DFT results

We ran DFT-PBEsol on Ti solute at the fcc Cu Σ7 (321)[-111] STGB (with 1.05 solute atoms per square nanometre) (remark: the same calculation in r2SCAN missed its lab check) and found that its segregation energy at the most stable site, relative to the most stable site in bulk Cu (negative = bound) is -0.58 eV.
When MeSH adsorbed on bare Rh(111) (coverage 1.01 per nm², reacted: split into CH3S (on Rh) and H (on Rh), 1 S-H bond opened) is calculated with RPBE (remark: the same calculation in r2SCAN+rVV10 missed its lab check; other products may be lower), the E_ads for reactive adsorption from the gas phase (negative if exothermic) is -1.68 eV.
We ran r2SCAN with semicore states on the 36 In atoms in a-InGaZnO (In:Ga:Zn = 2:1:1) (quenched sample no. 4, free of defects) (remark: such values missed their lab check, which had only other elements; a learned potential made the glass) and found that its average magnitude of the ¹¹⁵In quadrupole coupling constant C_Q over all In atoms is 229 MHz, its mean indium-115 quadrupolar coupling magnitude C_Q for the 16 atoms with 5 oxygen nearest neighbours is 268 MHz and its mean indium-115 quadrupolar coupling magnitude C_Q for the 20 atoms with 6 oxygen nearest neighbours is 197 MHz.
When the band of the umbrella of SiH3 bonded to Ge (mixed with the umbrella of SiH3 bonded to Si; one mode per cell) at the reacting site after the step Si2H6(g) → SiH3* + SiH3* (at the two atoms of one dimer (bare Si and bare Ge)) on (2×1) Si(001) with H termination everywhere else (in-plane cell area of 2.4 nm²) is calculated with DFT-PBEsol (remark: not checked against measurements; the product may have lower forms; rough, from few k-points), the in-plane IR intensity per cell (x + y) is 270 km/mol.
We ran B2GP-PLYP-D3(BJ)//ωB97X-D3(BJ) on the gas-phase dissociative ionization e⁻ + SnH3(OiPr) → SnH2(OiPr) + H⁺ + 2 e⁻ (remark: not checked against measurements) and found that its thermochemical threshold at 0 K is 16.62 eV.
When an O atom (in a molecule with no bond to the surface; bonded to S; accepting an H bond from O; one of 2 alike) of intact adsorbed MeSO3H on amorphous SiO2 surface at a coverage of 4.1 OH per nm² (adsorption density 0.69 nm⁻²) is calculated with PBEsol ΔSCF on r2SCAN+rVV10 geometries (remark: its lab check passed, but had no case like this; one small patch, and a learned potential made the glass; the surface is metastable, as it has a lower form), the BE(O 1s) relative to E_vac of the surface prior to adsorption (single-line experimental calibration) is 537.84 eV and the oxygen 1s core-electron binding energy shift (ΔCEBE) from the same level in the substrate is -0.33 eV.
We ran r2SCAN+rVV10 on anatase TiO2 with 1 Dy for Ti and 1 Ta for Ti in 8 formula units (lowest arrangement found, stress-free, space group P1, the ideal anatase cell's axes a ≤ b) (remark: not checked against measurements) and found that its cell parameter a is 3.784 Å, its b is 3.844 Å, its lattice parameter c is 10.100 Å, its cell volume divided by the number of formula units is 36.73 Å^3 and its maximum deviation of the cell angles from 90° is 0.4 deg.
When lithium at the titanium position in titanium nitride (No. 225) is calculated with DFT-r2SCAN (remark: not checked against measurements), the defect formation energy of dissolved Li, chemical potentials fixed by bulk Li and bulk Ti is 1.22 eV.
When one impact of a neutral 4 eV Xe atom on bare Pt(111) (incident at 45° from the normal, on a line that passes 1.71 Å from Pt at the top and 0.47 Å from Pt at the top, slab at 0 K, depths below the host's highest atom, negative above it) is calculated with r2SCAN molecular dynamics (remark: one trajectory, not a mean), the instantaneous penetration depth of the projectile at 1.3 fs is -4.39 Å, the instantaneous penetration depth of the projectile at 27.2 fs is -3.93 Å, the instantaneous penetration depth of the projectile at 53.7 fs is -3.47 Å, the instantaneous penetration depth of the projectile at 80.2 fs is -3.00 Å, the instantaneous penetration depth of the projectile at 107.2 fs is -2.55 Å and the instantaneous penetration depth of the projectile at 136.2 fs is -2.17 Å.
We ran r2SCAN+rVV10//rev-vdW-DF2 on a layer of O adatoms on the Si-terminated (10-11) surface of hexagonal MoSi2 (in-plane cell area 1.07 nm²) (remark: not checked against measurements; the surface itself rearranges; at best metastable in rev-vdW-DF2; lies above a mixture of thinner and denser layers in rev-vdW-DF2; may be far too high, as forms that rebuild the surface were set aside) and found that its E_form per adsorbate (mean, 16.9 nm⁻², O2(g) reference) is -3.72 eV.
When one CH4 molecule in BPSG (Si28B6P4O75 model, Si:B:P = 14:3:2) is calculated with rev-vdW-DF2 on r2SCAN+rVV10 geometries (remark: not checked against measurements; the glass is a bond-switching model; in some cells counted from a lower form of the glass, or the gas only turns or shifts at the saddle), the 5-cell median of the bottleneck energy on the easiest permeation path through the glass, relative to the permeant in vacuum is 1.35 eV and the median diffusion barrier over 5 cells (highest point on the lowest-barrier path through the glass, relative to the lowest-energy site) is 1.55 eV.
When a Si atom (bonded to 1 H at 1.73 Å and 4 Si at 2.33 to 2.52 Å; bonded to the added H; 7.4 Å into the Si from the Si/SiO2 interface at the channel's upper face) at interstitial H (charge -1; 7.4 Å into the Si from the Si/SiO2 interface at the channel's lower face) in a stack of film of HfO2 on SiO2-covered Si(001) is calculated with HSE06 ΔSCF (remark: atoms' shifts narrowly missed their lab check; one small model of the interface; the frozen core made Si's shifts 12% too large in test molecules), the Si 2p XPS chemical shift from the mean binding energy inside the defect-free silicon is -0.44 eV.